| compound | system | theory | remark | E_slab+ads − E_slab − E_ads,free [eV] |
|---|---|---|---|---|
| SF₆ on trimethylsilylated α-cristobalite SiO₂(101) (2.4 OSiMe3 and 2.4 OH per nm²) | coverage 0.61 per nm², intact | rev-vdW-DF2//r2SCAN+rVV10 | not checked against measurements; one of several forms of this termination | -0.19 |
| Ta(NMe2)5 adsorbed on amorphous Al2O3 with 7.2 OH per nm² | coverage 0.45 per nm², intact | HSE06-D3//r2SCAN+rVV10 | not checked against measurements; partly dissociated, with a bond stretched by over 18%; one small patch, and a learned potential made the glass; the surface is metastable, as it has a lower form; at best metastable, as a reacted form is lower in r2SCAN+rVV10; a bond of the surface opens | -1.63 |
| AlEt3 adsorbed on bare Si(100), with buckled dimers (p(2×2)) | coverage 0.85 per nm², intact | RPBE-D3//r2SCAN+rVV10 | the same calculation in r2SCAN+rVV10 missed its lab check; counts from the monomer, though the vapour can be largely dimers; at best metastable, as a reacted form is lower in r2SCAN+rVV10 | -1.18 |